Within HSEsol, palladium (Pd) is found to have a DOS within ~0.4 eV of EF of 1.343 states/eV per atom.